Calculated properties

Calculations on the reaction BuPO3H2 → O2P(OH)Bu* + H* (by O-H scission, opening one of the surface's Si-O bonds; BuPO3H2 = butylphosphonic acid) on SiOCH model surface of methylated a-SiO₂ (2.8 Si-CH₃/nm², 1.4 OH/nm²) (1.45 nm² periodic slab, gas held at 10 Pa) with transition-state theory on optB88-vdW//r²SCAN+rVV10 (remark: r2SCAN+rVV10 missed its lab check on sticking probabilities; a lower path may exist; one patch of a glass that a learned potential made; the slab may have a lower form; with estimated vibrations) yield a log10 of the rate constant from the adsorbed state in s⁻¹ at 250 °C of -3.5.